| Crystal | Space group | Method | Effective mass of electrons [mₑ] |
|---|---|---|---|
| ZnVO3 | Cmcm | DFT-LDA | 1.39 |